{"formula": "orthorhombic MnAl6", "case": "-0.8% uniaxial strain parallel to [010]", "xc": "r²SCAN-L", "density of electronic states g(E) within roughly 0.4 eV on either side of the Fermi level [states/eV per atom]": 0.328}
{"formula": "Cd11 Mn3", "sg": "C2/m", "xc": "GGA-PBEsol", "density of electronic states g(E) within roughly 0.4 eV on either side of the Fermi level [states/eV per atom]": 0.575, "spin polarisation of the electronic states near the Fermi level [%]": -49.73, "largest on-site spin moment [Bohr magnetons]": 3.629}
{"formula": "Cr1 Hg1 O2", "sg": "R-3m", "case": "uudd state", "xc": "GGA-PBEsol", "density of electronic states g(E) within roughly 0.4 eV on either side of the Fermi level [states/eV per atom]": 0.713, "largest on-site spin moment [Bohr magnetons]": 2.169, "relative energy (ferromagnetic start = 0) [meV per Cr atom]": 105.4}
{"formula": "Co1 Ni6 Sn1", "sg": "P4/mmm", "xc": "r²SCAN", "density of electronic states g(E) within roughly 0.4 eV on either side of the Fermi level [states/eV per atom]": 0.917, "spin polarisation of the electronic states near the Fermi level [%]": -57.22, "largest on-site spin moment [Bohr magnetons]": 2.123}
{"formula": "Mo1 N3 Ta1 W1", "sg": "R3", "xc": "r²SCAN", "density of electronic states g(E) within roughly 0.4 eV on either side of the Fermi level [states/eV per atom]": 0.411}
{"formula": "Hf3 Pt1 S4 Te4", "sg": "P2/m", "xc": "MVS", "density of electronic states g(E) within roughly 0.4 eV on either side of the Fermi level [states/eV per atom]": 0.230}
{"formula": "Se6 Si5", "sg": "C2/m", "xc": "r²SCAN", "density of electronic states g(E) within roughly 0.4 eV on either side of the Fermi level [states/eV per atom]": 0.324}
{"formula": "Cu2 La2 O5", "sg": "Pbam", "xc": "OFR2", "density of electronic states g(E) within roughly 0.4 eV on either side of the Fermi level [states/eV per atom]": 0.246}
{"formula": "Sc3UCo6Ge2", "sg": "P3m1", "case": "+2% biaxial strain in the (0001) plane", "xc": "r²SCAN", "density of electronic states g(E) within roughly 0.4 eV on either side of the Fermi level [states/eV per atom]": 0.917, "strain energy [meV per atom]": 9.304, "direction-averaged in-plane stress σip (positive for tension) [GPa]": 5.063}
{"formula": "Mo2Ni3Au3", "sg": "Pmmn", "xc": "GGA-PBEsol", "density of electronic states g(E) within roughly 0.4 eV on either side of the Fermi level [states/eV per atom]": 1.098}
{"formula": "Al4 C6 Zr3", "sg": "R-3m", "xc": "OFR2", "density of electronic states g(E) within roughly 0.4 eV on either side of the Fermi level [states/eV per atom]": 0.162}
{"formula": "Mg4Hf4Cu3AgAu4", "sg": "P-43m", "case": "on the lattice of Mg4Hf4Cu3AgZn4", "xc": "GGA-PBEsol", "remark": "doubtful", "density of electronic states g(E) within roughly 0.4 eV on either side of the Fermi level [states/eV per atom]": 0.437}
{"formula": "O17 Ti9", "sg": "P-1", "xc": "WC", "density of electronic states g(E) within roughly 0.4 eV on either side of the Fermi level [states/eV per atom]": 0.507}
{"formula": "Pt2Co3Ni2Al7", "sg": "P2/m", "case": "+4.5% shear strain between [010] and [100]", "xc": "vdW-DF2", "density of electronic states g(E) within roughly 0.4 eV on either side of the Fermi level [states/eV per atom]": 0.502, "spin polarisation of the electronic states near the Fermi level [%]": -10.80, "largest on-site spin moment [Bohr magnetons]": 0.712}
{"formula": "LaFe2Ga", "sg": "P63/mmc", "case": "no spin", "xc": "HSE", "density of electronic states g(E) within roughly 0.4 eV on either side of the Fermi level [states/eV per atom]": 0.842}
{"formula": "Co1 Ga1 Ni1 Ta1", "sg": "P-42m", "xc": "GGA-PBEsol", "density of electronic states g(E) within roughly 0.4 eV on either side of the Fermi level [states/eV per atom]": 0.720, "spin polarisation of the electronic states near the Fermi level [%]": -9.00, "frequency of the highest optical mode at Γ in the computed cell [1/cm]": 239.0, "largest on-site spin moment [Bohr magnetons]": 0.870, "total energy with respect to the F-43m-ordered phase [meV per atom]": -11.69}